DFT results

Q: What does DFT-r2SCAN give for a substitutional S impurity at the Te site (next to 3 Na, 1 Sr and 2 Th) in Na2 Sr1 Te4 Th1 in #10 (substitution level 1/16)?
A: The ΔE_sub is -0.90 eV.

Task: estimate the DFT (LDA) result for a (100) surface slab of Ni2Si (dinickel silicide) (about 8 Å thick, with platinum in place of the outermost nickel).
Answer: DOS within ~0.2 eV of EF 0.371 states/eV per atom

Q: What does TM give for Sr4PSbICl in P2/m?
A: The V/N is 34.7 Å³ per atom.

Task: estimate the MS-B86bl result for an isolated sheet of H1 Nb1 Po2 in #160 (2-layer stack).
Answer: IP 4.12 eV

Q: What does MACE-MPA-0 (machine-learned potential) give for Pt2PdB in Cmcm?
A: The V/N is 13.6 Å³ per atom.

Q: What does DFT-HSE06 give for a substitutional Li impurity at the Au site in Au1 Pt1 Rh1 Ti1 in #119 (substitution level 1/8)?
A: The DOS within ~0.4 eV of EF is 0.360 states/eV per atom.

Task: estimate the TASK result for a substitutional Sb impurity at the Si site (site 2 of 2) in Be1 Mg1 P4 Si2 in #82 (substitution level 1/10).
Answer: total spin moment ms of the cell 0.989 μ_B and highest spin moment of any atom 0.102 μ_B

Task: estimate the DFT-r2SCAN result for Sb substituting for Se in Cd3SeTe2 in Cc (1 in 6).
Answer: lattice parameter a 7.874 Å, lattice constant b 13.59 Å, unit-cell parameter c 7.925 Å, mean dopant–neighbour distance over the 4 closest atoms 2.773 Å and per-atom volume change ΔV/V0 1.012 %

Task: estimate the SevenNet-0 (machine-learned potential) result for a substitutional Pb impurity at the Tl site (site 1 of 2) in Cs1 I4 Rb1 Tl2 in #10 (substitution level 1/8).
Answer: ΔE_sub 0.28 eV

Task: estimate the OFR2 result for a substitutional Li impurity at the Mg site in As1 Mg1 Pt5 in #123 (substitution level 1/4).
Answer: DOS within ~0.4 eV of EF 0.480 states/eV per atom

Q: What does DFT-PBEsol give for Co substituting for Zn (next to 10 Zn) in MgNiZn11 in P-1 (1 in 22)?
A: The DOS within ~0.4 eV of EF is 0.313 states/eV per atom.

Task: estimate the rev-vdW-DF2 result for Ga substituting for Si in MgRuRhSi in F-43m (1 in 8).
Answer: DOS within ~0.4 eV of EF 0.448 states/eV per atom

Q: What does OFR2 give for Au1 Fe1 Sb4 in #14?
A: The DOS within ~0.4 eV of EF is 0.564 states/eV per atom.

Q: What does LAK give for the (11-20) surface plane of Al1 B1 N2 in #160 (t_film = 5.7 Å)?
A: The theoretical lowest direct band-gap energy E_dir is 3.308 eV.

Task: estimate the GFN1-xTB (tight binding) result for GeC in P2/m (remark: doubtful).
Answer: theoretical electronic gap between occupied and empty levels 0.000 eV

Task: estimate the DFT-r2SCAN result for the (010) surface plane of Cd1 Hg2 Se5 Zn2 in #44 (t_film = 6.3 Å).
Answer: E_vac − E_CBM 4.26 eV

Task: estimate the rev-vdW-DF2 result for a neutral Ir-on-Al antisite in Ta2IrAl3 in P63/mmc (36-atom cell).
Answer: DOS within ~0.4 eV of EF 0.561 states/eV per atom

Q: What does DFT-r2SCAN give for Y4SiGeTe2 in P2/m?
A: The lattice parameter a is 7.347 Å, the lattice constant b is 4.242 Å and the unit-cell parameter c is 7.519 Å.

Q: What does DFT-r2SCAN give for the (11-20) surface of Ca4In3 in R-3 (14.5 Å film)?
A: The mean NN distance is 3.186 Å, the film thickness t from the outermost nuclear positions is 13.68 Å and the minimum nearest-neighbour distance is 3.032 Å.

Q: What does DFT (LDA) give for the (10-11) surface of Li2NbF6 in P-31m (12.5 Å film)?
A: The theoretical band gap Eg is 0.00 eV.

Task: estimate the DFT-HSE06 result for a substitutional W impurity at the Sc site in In1 Pt2 Sc1 Sr1 in #119 (substitution level 1/5).
Answer: ΔE_sub 3.71 eV

Q: What does DFT-PBEsol give for the (10-11) surface of TaNb6Co6 in R-3m (4.2 Å film)?
A: The work function Φ is 4.16 eV.

Task: estimate the DFT-PBEsol result for Ag1 Cd1 Y10 in #139.
Answer: longitudinal wave velocity of the polycrystalline aggregate 3.869 km s⁻¹, vt (polycrystal) 2.170 km s⁻¹ and Debye temperature from elastic constants 234.8 K

Q: What does vdW-DF3-opt1 give for an isolated sheet of Hf4 S1 Se9 Ti1 in #8 (2-layer stack)?
A: The theoretical band gap Eg is 0.16 eV.